First-principles data

Calculations on a 2D form of Nb₃SBr₇ (space group P3m1, No. 156) (2L) with optB88-vdW (remark: doubtful) yield an ionization potential of 6.10 eV.

With HSE03, we obtain for a 2D form of Hf₅SSe₈Te (space group Cm, No. 8) (2L) an ionization potential of 5.84 eV.

Calculations on the (110) facet of ordered Zr₀.₅Ti₀.₅O₂ (space group I4₁md, No. 109) (4.7 Å thick) with r²SCAN yield an ionization potential of 8.03 eV.

Calculations on the (11-20) facet of NbRbCl₆ (space group R-3m, No. 166) (14.4 Å thick) with r²SCAN yield an ionization potential of 7.66 eV.

With optB86b-vdW, we obtain for the (100) surface of AgBGeO4 (space group I-4) (12.1 Å film) an ionization potential of 5.49 eV.

With HISS+SOC, we obtain for the (100) facet of Cu₃TlSe₂ (space group C2/m, No. 12) (13.8 Å thick) an ionization potential of 4.60 eV.

With SCAN+rVV10, we obtain for the (10-11) facet of Ba₂SeH₂ (space group P-3m1, No. 164) (10.4 Å thick) an ionization potential of 3.14 eV.

Calculations on a 2D form of Ga₂Se₅ (space group C2/m, No. 12) (1-layer) with HSE12s yield an ionization potential of 6.03 eV.